First-principles data

Crystal  System  Theory  Length of the new As-Ge bond in the product [Å]  Length of the new H-Sn bond in the product [Å]
clean Ge(001)-(2×1) surface  reaction AsH2C(CH3)3(g) → AsHC(CH3)3* + H* (dissociative adsorption; AsHC(CH3)3 goes to the Ge atom and H to the Sn atom) at the two atoms of one dimer (bare Ge and bare Sn), 2.56 nm² surface cell  r²SCAN+rVV10  2.45  1.72